First-principles data

A neutral As atom on N's site in AlN(000-1) under H coverage (3/4-monolayer H on the top-layer atoms, 1.00 nm² in-plane cell) was studied in r2SCAN+rVV10 (remark: this method missed its lab check; includes a rearrangement of the surface), where its segregation energy from the fifth atomic layer to the top atomic layer (a covered site) (negative if favourable) equals -1.55 eV, its segregation energy from the fifth atomic layer to the top atomic layer (a threefold site) (negative if favourable) equals -3.10 eV and its segregation energy from the fifth atomic layer to the third atomic layer (negative if favourable) equals -0.15 eV.